formula & case & method & remark & result \\
\hline
the reaction Ru(CH2CHCH2)(cod)* → Ru(cod)* + CH2CHCH2* on Ru(0001) & cod: 1,5-cyclooctadiene & r2SCAN+rVV10//rev-vdW-DF2 & this method puts whole depositions too far uphill & reaction energy (each species adsorbed separately) -0.25 eV \\
SiHI_ad → SiI_ad + H_ad on IrSi (011) (Si-terminated, axes b < a < c) & - & optB88-vdW//rev-vdW-DF2 & not checked against measurements; an adsorbate has partly split & reaction energy (each species adsorbed separately) 0.17 eV \\
a-Si$_{3}$N$_{4}$ slab terminated by NH$_{2}$ (4.3 nm⁻²) and NH (4.3 nm⁻²) & reaction N-H* + HfCl4 → N-HfCl3* + HCl at a full inhibitor layer of 1,2,4-triazole (bound by triazole + NH2* → C2H2N3* + NH3; 3.4 per nm²), less one molecule per cell,, 1.16 nm² cell & HSE06-D3(BJ)//r2SCAN+rVV10 & not checked against measurements; its edge-sharing tetrahedra may be unusually reactive; one patch of a glass that a learned potential made; the slab has a lower form & reaction energy (from the separated reactants to the adsorbed products) 0.06 eV; reaction energy (from the separated reactants to the separated products) 0.33 eV \\
amorphous Si2N2O with 1.7 NH2, 3.4 OH and 3.4 NH per nm² & reaction NH2* + H2O2 → OOH* + NH3 (surface group's replacement), 1.18 nm² cell & ωB97M-V//r2SCAN+rVV10 & not checked against measurements; its edge-sharing tetrahedra may be unusually reactive; one patch of a glass that a learned potential made & reaction energy (from the separated reactants to the separated products) -0.43 eV; reaction energy (from the separated reactants to the adsorbed products, before desorption) -0.80 eV; desorption energy of the gaseous product 0.37 eV \\
pristine TiN(100) & reaction SiMe3Cl → SiC3H9* + Cl* (SiMe3Cl = chlorotrimethylsilane), 1.16 nm² cell & RPBE//r2SCAN+rVV10 & not checked against measurements & reaction energy (from the separated reactants to the adsorbed products, with the surface annealed) 0.35 eV \\
alpha-cristobalite SiO$_{2}$ (101) surface, single silanol coverage 4.9 /nm² & reaction O-Hf(NEtMe)3* + O → O-Hf(NEtMe)2(NMeCHMe)* + OH (hydrogen abstraction by a radical; following O-H* + Hf(NEtMe)4 → O-Hf(NEtMe)3* + HNEtMe; the grafted Hf is bonded to one O and one OH of the surface), 1.63 nm² cell & HSE06-D3(BJ)//r2SCAN+rVV10 & not checked against measurements & reaction energy (from the separated reactants to the separated products) -0.59 eV \\
(0001) surface of In$_{0.25}$Ga$_{0.75}$N, hydrogen-terminated away from the reaction site & reaction NH2* + H* → NH3(g) (recombinative desorption) at two neighbouring top atoms (Ga-NH2 and Ga-H), H on three top atoms in four, 1.11 nm² cell & RPBE//r2SCAN+rVV10 & not checked against measurements; one random arrangement of the alloy & reaction energy (to the separated products) 1.67 eV; reaction energy (to the adsorbed products, before desorption) 0.66 eV; desorption energy of the gaseous product 1.01 eV \\
scission of surface-bound Mo(CO)₂(NO) into surface-bound Mo(CO)(NO) and CO on Mo(110) & - & RPBE//rev-vdW-DF2 & this method puts whole depositions too far uphill & reaction energy (each species adsorbed separately) 0.01 eV \\
breakup of surface-bound COH into adsorbed OH and a C adatom on the Si-terminated (011) face of PtSi (unit cell edges b < a < c) & - & optB88-vdW//rev-vdW-DF2 & not checked against measurements; the surface itself rearranges & reaction energy (each species adsorbed separately) -0.63 eV \\
clean (0001) facet of Co & reaction Mo(MeCp)(CO)2(NO) → Mo(MeCp)(CO)(NO)* + CO* (Mo(MeCp)(CO)2(NO) = dicarbonyl(methylcyclopentadienyl)(nitrosyl)molybdenum), 0.84 nm² cell & rev-vdW-DF2//r2SCAN+rVV10 & not checked against measurements & reaction energy (from the separated reactants to the adsorbed products) -3.24 eV \\
a-TiO$_{2}$ slab with 4.1 surface OH per nm² & reaction O-H* + Hf(NMe2)4 → O-Hf(NMe2)3* + HNMe2 (Hf(NMe2)4 = tetrakis(dimethylamido)hafnium) at a full inhibitor layer of butylphosphonic acid (bound by BuPO3H2 + OH* → PC4H10O3* + H2O; 3.4 per nm²), less one molecule per cell,, 1.46 nm² cell & optB88-vdW//r2SCAN+rVV10 & not checked against measurements; one patch of a glass that a learned potential made; the reference layer relaxed to a lower form; the separated products may be too high & reaction energy (from the separated reactants to the separated products) 0.79 eV \\
2×1 reconstruction of the clean Si(001) surface & reaction H2O(g) → OH* + H* (dissociative adsorption; OH goes to the Si atom and H to the Ge atom) at neighbouring atoms of two dimers in one row (bare Si and bare Ge), 2.36 nm² cell & HSE06-D3(BJ)//r2SCAN+rVV10 & not checked against measurements; the path was followed in a higher electronic state & reaction energy (from the separated reactants to the product) -1.94 eV \\
the reaction SiHCH2CHCH2* → SiCH2CHCH2* + H* on Si-terminated CoSi2(111) & - & optB88-vdW//rev-vdW-DF2 & not checked against measurements & reaction energy (each species adsorbed separately) -0.08 eV \\
conversion of adsorbed CH$_{3}$CHC(O)CHCHCHCH and adsorbed oxygen into adsorbed CH$_{3}$CHC(O)CHCHCHC and adsorbed OH on Ir(111) & - & rev-vdW-DF2 & not checked against measurements & reaction energy (each species adsorbed separately) 0.28 eV \\
the reaction CHCHC* → CHC* + CH* on Rh(111) precovered with 4.0 I per nm² & 1.01 nm² cell & RPBE//rev-vdW-DF2 & not checked against measurements & reaction energy (each species adsorbed separately) 0.30 eV \\
a-Al$_{2}$O$_{3}$ slab with 7.2 surface OH per nm² & reaction HfCp(OMe)3 → Hf(C5H5)(OMe)2* + OMe* (HfCp(OMe)3 = (cyclopentadienyl)trimethoxohafnium), 1.11 nm² cell & r2SCAN+rVV10 & not checked against measurements; one patch of a glass that a learned potential made; the slab has a lower form & reaction energy (from the separated reactants to the adsorbed products) -1.76 eV \\
otherwise clean Si(001)-2×1 & reaction SiH2CH3* → SiH(CH3)* + H* (decomposition of an adsorbed fragment; the group's H moves to a surface Si atom that is bonded to its site, and its Si atom bonds to a surface Si atom that is bonded to its site) at neighbouring atoms of two dimers in one row (Si-SiH2CH3 and Si-H), 2.36 nm² cell & HSE06-D3(BJ)//r2SCAN+rVV10 & not checked against measurements; a bare dimer is flat rather than buckled in some state; a structure isn't fully relaxed; its electronic state is in doubt & reaction energy (to the product, at the best site found) -0.80 eV \\
Ru(0001) surface covered by disordered RuO$_{2}$ with 3.8 OH/nm² (Ru native-oxide model) & reaction SiMe2(NMe2)2 → SiC6H18N2(H)* (in which the surface's O-H bond parts, with what it took from the surface in brackets; SiMe2(NMe2)2 = bis(dimethylamino)dimethylsilane), 1.57 nm² cell & rev-vdW-DF2//r2SCAN+rVV10 & not checked against measurements; its electronic state is in doubt; one patch of a glass that a learned potential made & reaction energy (from the separated reactants to the adsorbed products) -1.46 eV \\
the reaction Si3H8* → SiH3SiH2* + SiH3* on Si-terminated Mo3Si(110) & - & optB88-vdW//rev-vdW-DF2 & not checked against measurements; an adsorbate has partly split & reaction energy (each species adsorbed separately) -0.89 eV \\
reaction Al(N(CH3)2)2(CH3)* → Al(N(CH3)2)2* + CH3* on Al-terminated Al3Ti(110) & - & rev-vdW-DF2 & this method puts whole depositions too far uphill & reaction energy (each species adsorbed separately) 0.33 eV \\
PO(a) → O(a) + P(a) dissociation step on the Co/Si-terminated CoSi(100) facet & - & RPBE//rev-vdW-DF2 & not checked against measurements & reaction energy (each species adsorbed separately) -0.13 eV \\
reaction Ta(N(CH3)2)2N* + H* → Ta(N(CH3)2)N* + HN(CH3)2* on N-terminated ε-TaN(10-11) & - & RPBE//rev-vdW-DF2 & this method puts whole depositions too far uphill & reaction energy (each species adsorbed separately) 0.91 eV \\
a-HfO$_{2}$ slab with 6.7 surface OH per nm² & reaction C4H12NSi* + H2O → C4H13NOSi + H* at a full inhibitor layer of bis(dimethylamino)dimethylsilane (bound by SiMe2(NMe2)2 + H* → SiC4H12N* + C2H7N; 1.7 per nm²), 1.19 nm² cell & HSE06-D3(BJ)//r2SCAN+rVV10 & r2SCAN+rVV10 missed its lab check on layers' densities and losses; one patch of a glass that a learned potential made & reaction energy (from the separated reactants to the adsorbed products) 0.48 eV; reaction energy (from the separated reactants to the separated products) 1.14 eV; desorption energy of the gaseous product 0.66 eV \\
fluorinated monoclinic ZrO2(-111), with 18.0 F per nm² & etch step *ZrF5 + *O + HF(g) + HF(g) → *ZrF5-F + *O-H + HF(g) (HF splitting its H-F bond over ZrF5 and O, with a second HF as the proton's relay), 1.33 nm² cell & r2SCAN+rVV10 & not checked against measurements; other bonds change too; the product isn't quite the equation's; the surface is metastable, as it has a lower form & reaction energy (from the separated reactants to the separated products) -0.02 eV; reaction energy (from the separated reactants to the adsorbed products, before desorption) -0.57 eV; desorption energy of the gaseous product 0.55 eV \\
clean (110) facet of W & reaction Hf(NEtMe)4 → C12H31HfN4* + H* (by C-H scission; Hf(NEtMe)4 = tetrakis(ethylmethylamido)hafnium) at a full inhibitor layer of acetic acid (bound by AcOH → C2H3O2* + ½ H2; 7.4 per nm²), less one molecule per cell,, 1.48 nm² cell & r2SCAN+rVV10 & not checked against measurements & reaction energy (from the separated reactants to the adsorbed products) 0.79 eV \\
cyclo[CH(SiH)CHCHCHCH]* -> (Cp)* + SiH* on Si-terminated NbSi$_{2}$(10$\bar{1}$2) & - & RPBE//rev-vdW-DF2 & not checked against measurements & reaction energy (each species adsorbed separately) -0.26 eV \\
fragmentation of surface-bound MoO(NH$_{2}$)Cl$_{4}$ into surface-bound MoOCl$_{4}$ and NH$_{2}$ on the (001) face of beta-Mo$_{2}$N terminated by molybdenum and nitrogen & - & RPBE//rev-vdW-DF2 & this method puts whole depositions too far uphill & reaction energy (each species adsorbed separately) -2.26 eV \\
SiH$_{3}$CH$_{2}$CHCH$_{2}$* → CH$_{2}$CHCH$_{2}$* + SiH$_{3}$* on Si-terminated NiSi$_{2}$(111) & - & r2SCAN+rVV10//rev-vdW-DF2 & not checked against measurements & reaction energy (each species adsorbed separately) -0.51 eV \\
the reaction SiBr3I* → SiBr3* + I* on Si-terminated tetragonal MoSi2(112) & - & RPBE//rev-vdW-DF2 & not checked against measurements; an adsorbate has partly split & reaction energy (each species adsorbed separately) -1.52 eV \\